{"compound": "clean (100) surface of TiN", "system": "Mo(CO)6 adsorbed on a full inhibitor layer of thiophene (bound by thiophene → C4H3S* + ½ H2; 3.9 per nm²), 1.78 nm² cell", "method": "rev-vdW-DF2//r2SCAN+rVV10", "remark": "not checked against measurements; its electronic state is in doubt", "E_ads of the molecule (negative = bound) [eV]": -0.38}
{"compound": "amorphous HfO2 with 6.7 OH per nm², carrying the product of O-H* + MoOF4 → O-MoOF3* + HF", "system": "reaction MoOF3* + H2 → MoHOF2* + HF, 1.19 nm² cell, gas at 10 Pa", "method": "transition-state theory on ωB97M-V//r2SCAN+rVV10", "remark": "not checked against measurements; one patch of a glass that a learned potential made; the precursor's own reaction is doubtful; with estimated vibrations", "Arrhenius-form activation energy for release of the gaseous product from the surface at 250 °C [eV]": 0.35, "log10(k_des/s⁻¹) of the gaseous product at 250 °C": 12.9}
{"compound": "bare W(110) slab", "system": "reaction HfCl4 → HfCl3* + Cl* at a full inhibitor layer of butanethiol (bound by BuSH → C4H9S* + ½ H2; 6.1 per nm²), 1.48 nm² cell", "method": "r2SCAN+rVV10", "remark": "not checked against measurements; the top may be a constrained point on the way into the layer", "ΔETS (vs. separated reactants) [eV]": 3.41, "TS energy on the inhibited surface relative to that on the uninhibited surface, each at its best site [eV]": 6.43}
{"compound": "amorphous SiO2 with 4.1 OH per nm²", "system": "reaction O-[C10H23Si]* + HfCl4 → O-HfCl3* + [C10H23Si]Cl at a full inhibitor layer of (dimethylamino)dimethyl(octyl)silane (bound by SiMe2(nOct)(NMe2) + H* → SiC10H23* + C2H7N; 2.8 per nm²), less one molecule per cell,, 1.45 nm² cell, gas at 10 Pa", "method": "transition-state theory on r2SCAN+rVV10", "remark": "not checked against measurements; an unconfirmed saddle; one patch of a glass that a learned potential made; the reference layer relaxed to a lower form; the slab has a lower form; with estimated vibrations", "log10 A (s⁻¹), reaction from the adsorbed state, 250 °C": 13.1, "log10 of the first-order rate constant for reaction of the adsorbed species, in s⁻¹, at 250 °C": -7.8}